With SevenNet-0 (machine-learned potential), we obtain for tetragonal sodium nickel thallium fluoride NaNiTl$_2$F$_6$ (#139) (remark: doubtful) a bulk modulus of 54 GPa.